Calculated properties

Q: What does SCAN give for monoclinic MgPb₂S₂Se₂Sn (space group P2/m) (remark: doubtful: the cell and its end members may not have kept one structure)?
A: The energy of mixing ΔE_mix (reference states: MgPb₂SnS₄ and MgPb₂SnSe₄, both in space group P2/m) is 17.91 meV atom⁻¹.